* Ag2Au8Sn [C2/m]: DFT-r2SCAN imaginary part of the interband dielectric function at 3 eV 7.4, imaginary part of the interband dielectric function at 5 eV 4.5
* Nb2BN [Cmcm]: DFT-r2SCAN mean ε2 over 800–2500 nm (interband only, no Drude term) 25
* MnPd3Pt4 [C2/m]: DFT-r2SCAN bulk modulus K 217 GPa
* BaZnGa [Imm2]: DFT-r2SCAN CIE L* 79, redness (a*) -1, CIE b* 2, chroma in the CIE L*a*b* colour space 2